Formula; Space group; Case; Method; Remark; Result
near-interface oxygen vacancy in a-La2O3/a-HfO2; -; 4.1 Å into the amorphous HfO2 from interface 2, at a site bonded to 3 Hf; HSE06; "one site in one model; the glass itself may hold the carrier; this method missed its lab check; includes rebonding"; ΔQ = (Σ mi ΔR_i²)^½ between charge states 0 and -2 11.4 amu^½ Å
amorphous phase of In-Ga-Zn-O with 1:2:1 cation stoichiometry; -; "Ga atom (bonded to 4 O; 3.29 Å from the defect) at interstitial H (charge +1; as a hydroxyl; nearest metals Ga at 2.4 Å, Ga at 2.4 Å, Zn at 2.6 Å, Zn at 2.7 Å and In at 2.8 Å)"; LAK on r2SCAN geometries; "such values missed their lab check; a learned potential made the glass"; ⁷¹Ga quadrupolar coupling constant C_Q -19.6 MHz
initially bare Rh(111), after adsorbing 4.0 Cl per nm²; -; 0.75 nm² cell; r2SCAN+rVV10; r2SCAN+rVV10's magnetism here may be an artefact; number of severed backbonds in the slab cell 0
BN; F-43m; Mn on B's site, net spin 4 μB at charge 0 and 5 μB at charge -1; HISS; "the carrier changes its orbital on the way; such barriers missed their lab check, and real ones can be far lower"; Marcus hole-capture barrier, q = -1 2.48 eV